Calculated properties

Task: estimate the r²SCAN+SOC result for LaYFe2CSi2 in Cm (under uniaxial strain of -1.2% in the [010] direction).
Answer: average DOS within approximately ±0.2 eV of the Fermi level 0.415 states/eV per atom

Q: What does GGA-PBEsol give for Nb3Mn5Co3Zn in P3m1 (under uniaxial strain of +1.5% in the [0001] direction)?
A: The net magnetization is 0.09 Bohr magnetons per atom.